1. BeMgGe<sub>2</sub>As<sub>4</sub> (space group I-4): r2SCAN mean electron mass 0.21 electron masses
2. NiMg<sub>2</sub>O<sub>3</sub> (space group Immm): LDA volume 9 Å³ per atom